Within HSE, interstitial hydrogen close to the interface of o-HfO$_{2}$(100) with amorphous SiO$_{2}$ (6.4 Å from interface 1 in a-SiO$_{2}$, bonded to 1 O for q = +1 and to 1 Si for q = -1) (remark: one site in one model; its depth differs with its charge; this method missed its lab check) is found to have an ε(+1/-1) − E$_{VBM}$ (orthorhombic HfO$_{2}$) of 4.22 eV, a (+1/-1) CTL below the CBM of orthorhombic HfO$_{2}$ of 1.81 eV, a thermodynamic charge-state transition energy (+1/-1) measured from the valence band top of amorphous SiO$_{2}$ of 4.68 eV and a CTL (+1/-1) depth below the a-SiO$_{2}$ CBM of 2.79 eV.